r2SCAN meta-GGA gives an O atom (bonded to 1 In and 2 Ga; to 2 In and 2 Ga without the defect; 2.25 Å from the defect) at an O vacancy holding one H (charge +1; as H on metal; the missing O was bonded to 1 In and 2 Ga; nearest metals Ga at 1.9 Å, Ga at 2.1 Å, In at 2.3 Å, Zn at 2.8 Å and Zn at 3.1 Å) in amorphous form of InGaZnO$_4$ (remark: not checked against measurements; a learned potential made the glass; includes a lasting rearrangement of the glass; without the cell's charged background, about 0.2 eV higher per unit of positive charge; with the core hole its sign may differ) an O 1s XPS binding energy shift (initial-state approximation) referenced to the mean of all O sites in the defect-free film of 0.55 eV and an initial-state chemical shift of the O 1s XPS binding energy from the same atom's defect-free value of 0.56 eV.
r2SCAN meta-GGA gives an O atom (bonded to 2 In and 1 Zn; to 3 In and 1 Zn without the defect; 2.50 Å from the defect) at an O vacancy holding one H (charge +1; as H on metal; the missing O was bonded to 3 In; nearest metals In at 2.1 Å, In at 2.2 Å, In at 2.6 Å, Zn at 3.3 Å and Zn at 3.5 Å) in In-Ga-Zn oxide (amorphous, 3:1:2 metal atomic ratio) (remark: not checked against measurements; a learned potential made the glass; without the cell's charged background, about 0.2 eV higher per unit of positive charge; with the core hole its sign may differ) an O 1s XPS binding energy shift (initial-state approximation) referenced to the mean of all O sites in the defect-free film of 0.00 eV and an initial-state chemical shift of the O 1s XPS binding energy from the same atom's defect-free value of -0.06 eV.
r2SCAN meta-GGA gives an O atom (bonded to 2 In and 2 Zn; 2.95 Å from the defect) at an O vacancy (charge +2; the missing O was bonded to 1 In and 3 Zn; nearest metals Zn at 2.0 Å, Zn at 2.3 Å, In at 2.4 Å, Zn at 2.6 Å and Zn at 3.3 Å) in amorphous In-Ga-Zn oxide (In:Ga:Zn = 1:1:4) (remark: not checked against measurements; a learned potential made the glass; without the cell's charged background, about 0.2 eV higher per unit of positive charge; with the core hole its sign may differ) an O 1s XPS binding energy shift (initial-state approximation) referenced to the mean of all O sites in the defect-free film of 0.16 eV and an initial-state chemical shift of the O 1s XPS binding energy from the same atom's defect-free value of 0.37 eV.